{"compound": "WC-type niobium nitride", "space_group": "P-6m2, No. 187", "system": "-0.8% biaxial strain in the (0001) plane", "method": "PW91", "calculated electronic band gap [eV]": 0.00, "experiment": "unstrained NbN (phase not stated): band gap 0 eV (a metal, no gap)"}
{"compound": "trigonal AlB2N2P", "space_group": "P3m1, No. 156", "method": "PW91", "calculated electronic band gap [eV]": 0.80}